Simulation summary

r²SCAN+rVV10 run on Mo(110) on YOF(0001) (rhombohedral oxyfluoride structure) (remark: this method failed a lab check: a work of adhesion's change between two substrates) finished: work of separation = 0.620 J/m², work of adhesion (at most twice the metal's surface energy) = 0.617 J/m², contact angle = 145 degrees
r²SCAN+rVV10 run on Pnma Sb2S3(100) on P4/nmm SrHCl(001) finished: work of separation = 0.175 J/m², shortest distance across = 3.16 Å, interface dipole = -0.00331 eV
r²SCAN+rVV10 run on rhombohedral Al2O3 (11-23)/rock-salt NdN (100) finished: work of separation = 2.12 J/m², shortest distance across = 1.83 Å, interface dipole = 0.670 eV
r²SCAN+rVV10 run on PbFCl-type NdOCl (001)/cubic InP (110) finished: work of separation = 0.445 J/m², shortest distance across = 2.75 Å, interface dipole = -0.0152 eV
r²SCAN+rVV10 run on P312 SrGeTeO6(11-22) on Fm-3m Mg2Si(111) finished: work of separation = 1.91 J/m², shortest distance across = 1.79 Å, interface dipole = 1.53 eV
r²SCAN+rVV10 run on I4/mmm NbPd3(001) on P-3m1 CaMg2N2(10-11) (remark: this method failed a lab check: work of separation) finished: work of separation = 1.91 J/m²
r²SCAN+rVV10 run on R3m MoS2(0001) on P42/mnm SnO2(101) finished: work of separation = 0.449 J/m², shortest distance across = 2.86 Å, interface dipole = -0.562 eV
r²SCAN+rVV10 run on half-Heusler LiAlGe (110)/half-Heusler LiAlSi (110) finished: work of separation = 2.04 J/m², shortest distance across = 2.55 Å, interface dipole = 0.0530 eV
r²SCAN+rVV10 run on orthorhombic Sr2Sn (100)/tetragonal ZnGa2S4 (100) finished: work of separation = 1.45 J/m², shortest distance across = 2.97 Å, interface dipole = -2.48 eV
r²SCAN+rVV10 run on cubic CaTe (100)/hexagonal BeO (11-20) finished: work of separation = 0.379 J/m², shortest distance across = 2.76 Å, interface dipole = 0.276 eV
r²SCAN+rVV10 run on hexagonal Zr (0001)/hexagonal La (0001) finished: work of separation = 2.46 J/m², shortest distance across = 3.08 Å, contact potential = 1.00 eV
r²SCAN+rVV10 run on tetragonal SmSF (001)/cubic AlP (100) finished: work of separation = 1.29 J/m², shortest distance across = 2.47 Å, interface dipole = -0.552 eV
r²SCAN+rVV10 run on Im-3m W(110) on P63/mmc SrIn2P2(0001) (remark: this method failed a lab check: work of separation) finished: work of separation = 2.44 J/m²
r²SCAN+rVV10 run on cubic LaH2 (110)/cubic PbTe (110), coincidence cell 2 (remark: this method failed a lab check: work of separation) finished: work of separation = 1.10 J/m²
r²SCAN+rVV10 run on cubic CdSe (111)A/rhombohedral Bi2Se3 (0001) finished: work of separation = 0.238 J/m², shortest distance across = 2.70 Å
r²SCAN+rVV10 run on orthorhombic Au2O3 (010)/rhombohedral RbTmO2 (10-14) finished: work of separation = 1.41 J/m², shortest distance across = 2.02 Å, interface dipole = 2.53 eV
r²SCAN+rVV10 run on tetragonal AgGaSe2 (101)/cubic CdTe (110) finished: work of separation = 0.466 J/m², shortest distance across = 2.80 Å, interface dipole = -0.0149 eV
r²SCAN+rVV10 run on Bi (0001)/polar orthorhombic hafnia-type ZrO2 (110) stack (remark: this method failed a lab check: a work of adhesion's change between two substrates) finished: work of separation = 0.530 J/m², work of adhesion (at most twice the metal's surface energy) = 0.529 J/m², contact angle = 45.6 degrees
r²SCAN+rVV10 run on hexagonal MgTe (10-10)/cubic SrTiO3 (100), coincidence cell 2 finished: work of separation = 0.932 J/m², shortest distance across = 2.02 Å, interface dipole = 1.70 eV
r²SCAN+rVV10 run on tetragonal CuGaTe2 (110)/tetragonal MgF2 (101) finished: work of separation = 0.204 J/m², shortest distance across = 2.18 Å, interface dipole = -0.163 eV
r²SCAN+rVV10 run on NiAl (110)/Ti-terminated Ti2AlC (0001) stack finished: work of separation = 4.19 J/m², work of adhesion (at most twice the metal's surface energy) = 4.00 J/m², contact angle = 0 degrees, spacing = 2.28 Å
r²SCAN+rVV10 run on fluorite-type NiSi2 (111)/hexagonal Zr (0001) finished: work of separation = 3.67 J/m², shortest distance across = 2.57 Å, contact potential = 0.162 eV
r²SCAN+rVV10 run on P-6m2 NbN(10-10) on I4/mmm Ba3In2O6(001) (remark: this method failed a lab check: work of separation) finished: work of separation = 1.09 J/m²
r²SCAN+rVV10 run on P63/mmc Zr(10-11) on Pnnm CuSe2(010) finished: work of separation = 4.22 J/m², shortest distance across = 2.60 Å, contact potential = -1.18 eV